First-principles data

GGA-PBEsol gives Ti₅Pb (space group Cmmm) (+0.5% biaxial strain in the (001) plane) an atomic volume of 18 Å³ per atom.
rVV10 predicts that CBrN (space group Pmmn) (+1.6% biaxial strain in the (010) plane) has an atomic volume of 22 Å³ per atom.
GGA-PBEsol gives Nb4W (space group I4/m) an atomic volume of 17 Å³ per atom.
GGA-PBEsol gives Ga₄AlP₂As₃ (space group Imm2) (-2.4% biaxial strain in the (010) plane) an atomic volume of 21 Å³ per atom.